Calculated properties

Crystal, Symmetry, Case, Functional, Result
K5AgO2Po, P4/mmm, -, DFT-r2SCAN, energy of formation -1.1 eV per atom
C7H5NO5, P-1, -1.6% biaxial strain in the (100) plane, HSE06+D3, calculated band gap 3.6 eV
MoZn2, Cmcm, -, DFT-r2SCAN, density of states within about 0.2 eV of the Fermi level 0.416 states/eV per atom
ZnTiBr6, Fm-3m, -, PET-MAD-S 1.6 (machine-learned potential), bulk modulus 37 GPa